When ordered W$_{0.75}$Mo$_{0.25}$Se$_2$ in P$\bar{6}$m2 (ε$_{biax}$ = -2.4% in the (0001) plane) is calculated with r2SCAN+rVV10, the lattice constant a is 3.222 Å, the lattice constant c is 26.57 Å, the density is 8.892 g/cm³, the mean distance to the nearest neighbour is 2.515 Å, the shortest distance from Se to its first shell of neighbours is 2.511 Å and the longest distance from Se to its first shell of neighbours is 2.516 Å.

When unstrained Sb2O3 (valentinite, Pccn) is measured, the density is 5.76 g/cm³ (298 K). We ran rVV10 on Sb$_2$O$_3$ (antimony sesquioxide) in P2$_1$/c (ε$_{biax}$ = -1.2% in the (010) plane) and found that its lattice constant a is 5.608 Å, its lattice constant b is 8.715 Å, its lattice constant c is 7.495 Å, its density is 5.803 g/cm³, its mean distance to the nearest neighbour is 2.054 Å and its shortest distance from O to its first shell of neighbours is 2.042 Å.

We ran hybrid DFT (HSE06) on tetragonal AgInCl4 in I-4, #82 (under 3 GPa pressure) and found that its lattice constant a is 5.288 Å, its lattice constant c is 11.23 Å, its density is 3.855 g/cm³ and its mean distance to the nearest neighbour is 2.394 Å.

When ordered Na$_{0.5}$Li$_{1.5}$BeS$_2$ in Cm (at p = 8 GPa) is calculated with hybrid DFT (HSE06), the lattice constant a is 11.29 Å, the lattice constant b is 5.055 Å, the lattice constant c is 5.490 Å, the density is 2.304 g/cm³, the mean distance to the nearest neighbour is 2.209 Å and the shortest distance from S to its first shell of neighbours is 2.050 Å.

When MgCdZn2S4 in R3m is calculated with DFT (r2SCAN), the lattice constant a is 3.938 Å, the lattice constant c is 38.87 Å, the density is 3.777 g/cm³ and the mean distance to the nearest neighbour is 2.375 Å.

When SnGeSSe in R3m (+4.5% biaxial strain in the (0001) plane) is calculated with DFT (r2SCAN), the lattice constant a is 4.160 Å, the lattice constant c is 20.10 Å, the density is 5.000 g/cm³, the mean distance to the nearest neighbour is 2.742 Å, the shortest distance from Ge to its first shell of neighbours is 2.728 Å and the longest distance from Ge to its first shell of neighbours is 3.049 Å.

We ran DFT (r2SCAN) on AlBN2 in R3m (at 20 GPa) and found that its lattice constant a is 2.779 Å, its lattice constant c is 27.40 Å, its density is 3.579 g/cm³, its mean distance to the nearest neighbour is 1.623 Å, its shortest distance from N to its first shell of neighbours is 1.497 Å and its longest distance from N to its first shell of neighbours is 1.834 Å.

We ran hybrid DFT (HSE06) on MgCd7SSe7 in P3m1 and found that its lattice constant a is 4.310 Å, its lattice constant c is 28.07 Å, its density is 5.133 g/cm³, its mean distance to the nearest neighbour is 2.622 Å, its shortest distance from Se to its first shell of neighbours is 2.584 Å and its longest distance from Se to its first shell of neighbours is 2.668 Å.

When Co$_4$Ge in I4/m is calculated with DFT (r2SCAN), the lattice constant a is 5.607 Å, the lattice constant c is 3.625 Å, the density is 8.986 g/cm³, the mean distance to the nearest neighbour is 2.461 Å and the mean distance from Ge to its 12 nearest neighbours is 2.535 Å.

When ordered Cu$_2$Al$_{0.5}$Ga$_{0.5}$S$_3$ in Cm (ε$_{biax}$ = +2.4% in the (001) plane) is calculated with DFT (r2SCAN), the lattice constant a is 6.621 Å, the lattice constant b is 11.43 Å, the lattice constant c is 6.392 Å, the density is 4.019 g/cm³, the mean distance to the nearest neighbour is 2.270 Å and the shortest distance from Al to its first shell of neighbours is 2.273 Å.

We ran DFT-PBEsol on Nb2Ni3Co in R-3m and found that its lattice constant a is 4.712 Å, its lattice constant c is 11.66 Å, its density is 9.350 g/cm³, its mean distance to the nearest neighbour is 2.494 Å, its shortest distance from Co to its first shell of neighbours is 2.372 Å and its longest distance from Co to its first shell of neighbours is 2.372 Å.

As measured, unstrained PbF4 (I4/mmm) has a = 4.247, c = 8.028 Å. As measured, unstrained PbF4 (tetragonal, I4/mmm) has a density of 6.7 g/cm³ (298 K). When PbF$_4$ (lead(IV) fluoride) in I4/mmm (ε$_{biax}$ = +0.5% in the (001) plane) is calculated with rev-vdW-DF2, the lattice constant a is 4.355 Å, the density is 6.200 g/cm³, the mean distance to the nearest neighbour is 2.065 Å, the shortest distance from Pb to its first shell of neighbours is 1.990 Å, the longest distance from Pb to its first shell of neighbours is 2.178 Å and the strain normal to the (001) plane is -0.057 %.

When CsGaPH in P3m1 is calculated with DFT (r2SCAN), the lattice constant a is 3.999 Å, the lattice constant c is 6.646 Å, the density is 4.232 g/cm³ and the mean distance to the nearest neighbour is 2.113 Å.

When NbSnS$_2$Se$_2$ in P$\bar{6}$m2 is calculated with r2SCAN+D3(BJ), the lattice constant a is 3.524 Å, the lattice constant c is 12.33 Å, the density is 5.431 g/cm³, the mean distance to the nearest neighbour is 2.606 Å, the shortest distance from Se to its first shell of neighbours is 2.688 Å and the longest distance from Se to its first shell of neighbours is 2.688 Å.

We ran DFT (r2SCAN) on Ca$_2$Ir$_2$GaSi in P4mm and found that its lattice constant a is 4.199 Å, its lattice constant c is 6.931 Å, its density is 7.643 g/cm³ and its mean distance to the nearest neighbour is 2.639 Å.

When ordered GaTe$_{0.125}$Se$_{0.875}$ in P3m1 is calculated with r2SCAN+D3(BJ), the lattice constant a is 3.797 Å, the lattice constant c is 32.41 Å, the density is 5.080 g/cm³, the mean distance to the nearest neighbour is 2.456 Å, the shortest distance from Te to its first shell of neighbours is 2.589 Å and the longest distance from Te to its first shell of neighbours is 2.589 Å.

When CaCuPtSi$_2$ in I$\bar{4}$m2 (ε$_{biax}$ = +2.4% in the (001) plane) is calculated with DFT (r2SCAN), the lattice constant a is 4.212 Å, the lattice constant c is 9.684 Å, the density is 6.860 g/cm³, the mean distance to the nearest neighbour is 2.573 Å, the shortest distance from Si to its first shell of neighbours is 2.392 Å and the longest distance from Si to its first shell of neighbours is 2.436 Å.

When Hg$_2$ZnSeTe$_2$ in I$\bar{4}$m2 is calculated with DFT (r2SCAN), the lattice constant a is 4.448 Å, the lattice constant c is 18.88 Å, the density is 7.120 g/cm³ and the mean distance to the nearest neighbour is 2.679 Å.

In the lab, KBr (NaCl type, Fm-3m) shows a density of 2.75 g/cm³ (293 K, X-ray). When KBr in Cmcm is calculated with DFT (r2SCAN), the lattice constant a is 5.620 Å, the lattice constant b is 9.736 Å, the lattice constant c is 6.557 Å, the density is 2.203 g/cm³, the mean distance to the nearest neighbour is 3.245 Å and the mean distance from Br to its 5 nearest neighbours is 3.258 Å.

When YPtNi in Imma is calculated with DFT (r2SCAN), the lattice constant a is 5.103 Å, the lattice constant b is 5.433 Å, the lattice constant c is 7.294 Å, the density is 11.26 g/cm³ and the mean distance to the nearest neighbour is 2.714 Å.

We ran DFT (r2SCAN) on Rh$_3$Co in Pm$\bar{3}$m and found that its lattice constant a is 3.760 Å, its density is 11.49 g/cm³ and its mean distance to the nearest neighbour is 2.658 Å.

We ran DFT (r2SCAN) on CuAgHgSnS$_4$ in I$\bar{4}$ (ε$_{biax}$ = +0.75% in the (001) plane) and found that its lattice constant a is 5.780 Å, its lattice constant c is 11.02 Å, its density is 5.582 g/cm³, its mean distance to the nearest neighbour is 2.381 Å, its shortest distance from Sn to its first shell of neighbours is 2.441 Å and its longest distance from Sn to its first shell of neighbours is 2.441 Å.

When CaRh$_2$GaSi in I4mm is calculated with DFT (r2SCAN), the lattice constant a is 4.149 Å, the lattice constant c is 10.09 Å, the density is 6.574 g/cm³ and the mean distance to the nearest neighbour is 2.538 Å.

Measurements on unstrained CsK2ScP2O8 (glaserite type, P-3m1) find a = 5.484, c = 7.916 Å. When CsK$_2$ScP$_2$O$_8$ in P$\bar{3}$m1 (under uniaxial strain of -1.2% in the [11$\bar{2}$0] direction) is calculated with DFT (r2SCAN), the lattice constant a is 5.499 Å, the lattice constant c is 7.915 Å, the density is 3.599 g/cm³, the mean distance to the nearest neighbour is 1.862 Å, the shortest distance from Sc to its first shell of neighbours is 2.087 Å and the longest distance from Sc to its first shell of neighbours is 2.102 Å.

We ran DFT (r2SCAN) on TaNbCo4Al6 in I4/mmm and found that its lattice constant a is 4.007 Å, its lattice constant c is 19.42 Å, its density is 7.151 g/cm³, its mean distance to the nearest neighbour is 2.510 Å, its shortest distance from Co to its first shell of neighbours is 2.442 Å and its longest distance from Co to its first shell of neighbours is 2.458 Å.

We ran hybrid DFT (HSE06) on ordered Ga$_{0.25}$Al$_{0.75}$As$_{0.75}$Sb$_{0.25}$ in Cm (ε$_{biax}$ = -1.5% in the (100) plane) and found that its lattice constant a is 13.69 Å, its lattice constant b is 4.040 Å, its lattice constant c is 6.999 Å, its density is 4.329 g/cm³, its mean distance to the nearest neighbour is 2.465 Å and its shortest distance from Al to its first shell of neighbours is 2.444 Å.

We ran DFT (r2SCAN) on BaSrMo2O8 in I-4m2 and found that its lattice constant a is 7.859 Å, its lattice constant c is 6.987 Å, its density is 4.193 g/cm³, its mean distance to the nearest neighbour is 1.911 Å and its mean distance from Mo to its 4 nearest neighbours is 1.769 Å.

When TaO$_2$F (tantalum dioxide fluoride) in Imma is calculated with DFT (r2SCAN), the lattice constant a is 5.615 Å, the lattice constant b is 7.665 Å, the lattice constant c is 5.638 Å, the density is 6.349 g/cm³ and the mean distance to the nearest neighbour is 1.946 Å.

In experiments on unstrained ZrS2 (P-3m1), the density is 3.82 g/cm³ (pycnometry). We ran HSE06+D3 on ZrS2 in P63mc (-4.5% biaxial strain in the (0001) plane) and found that its lattice constant a is 3.498 Å, its lattice constant c is 12.34 Å, its density is 3.945 g/cm³, its mean distance to the nearest neighbour is 2.522 Å, its shortest distance from S to its first shell of neighbours is 2.521 Å and its longest distance from S to its first shell of neighbours is 2.522 Å.

We ran r2SCAN+D3(BJ) on HfSSe in P3m1 (ε$_{biax}$ = -3% in the (0001) plane) and found that its lattice constant a is 3.571 Å, its lattice constant c is 6.112 Å, its density is 7.124 g/cm³, its mean distance to the nearest neighbour is 2.553 Å, its shortest distance from Se to its first shell of neighbours is 2.638 Å and its longest distance from Se to its first shell of neighbours is 2.638 Å.

When GeS2 (phase not stated) is measured, the density is 2.94 g/cm³ (287 K). We ran hybrid DFT (HSE06) on GeS$_2$ (germanium disulphide) in P3$_1$21 and found that its lattice constant a is 5.913 Å, its lattice constant c is 7.010 Å, its density is 3.209 g/cm³, its mean distance to the nearest neighbour is 2.227 Å, its shortest distance from Ge to its first shell of neighbours is 2.227 Å and its longest distance from Ge to its first shell of neighbours is 2.239 Å.

We ran DFT-PBEsol on Y$_2$MnZnC in P4/mmm and found that its lattice constant a is 4.899 Å, its lattice constant c is 3.698 Å, its density is 5.804 g/cm³, its mean distance to the nearest neighbour is 2.333 Å and its mean distance from Mn to its 2 nearest neighbours is 1.849 Å.